formula, system, functional, remark, result
adsorbed Ru 5-mer on clean rutile-type TiO2(110), "lowest-energy geometry found, no chemical reaction with the support", r2SCAN+rVV10, this method missed its lab check; depends on the slab's thickness, "E_b = [n E_adatom/slab − E_cluster/slab − (n − 1) E_slab]/n 1.74 eV; energy cost of splitting off one atom as an isolated adatom 2.54 eV; E_f/atom, referenced to the bulk metal 2.42 eV; cohesive energy per atom of the adsorbed cluster, including its bonding to the surface, vs. free atoms (positive = bound) 4.25 eV; energy to split into supported clusters of 3 and 2 atoms 2.60 eV"
adsorbed W cluster of size n = 3 on Ru(0001), "lowest-energy geometry found, no chemical reaction with the support", r2SCAN+rVV10, this method missed its lab check, "E_b = [n E_adatom/slab − E_cluster/slab − (n − 1) E_slab]/n -0.02 eV; energy cost of splitting off one atom as an isolated adatom 0.19 eV; E_f/atom, referenced to the bulk metal 1.54 eV; cohesive energy per atom of the adsorbed cluster, including its bonding to the surface, vs. free atoms (positive = bound) 6.81 eV"